First-principles data

[TASK on r2SCAN geometries] cubic BN (F-43m) with a 6.25% Ge fraction on the N sublattice (5.3×10²¹ cm⁻³), periodic array of neutral dopants, at the undoped r2SCAN lattice, site symmetry -43m, no spin-orbit coupling (remark: not checked against measurements; another form is close in energy, and other methods may prefer it; its carriers are neither clearly free nor bound; the valence band edge is ill-defined): calculated centre of gravity of the lowest majority-spin impurity band in the gap above the valence-band edge = 1.35 eV, calculated E_IB,bottom − E_V for the lowest majority-spin impurity band in the gap = 1.15 eV, calculated upper edge of the lowest majority-spin in-gap impurity band above the VBM = 2.21 eV, occupation of the lowest majority-spin impurity-derived band between the VBM and CBM = 100 %, Ge character of the lowest majority spin in-gap impurity band = 37 %, projection onto Ge's neighbours of the lowest-lying spin-majority in-gap impurity band = 29 %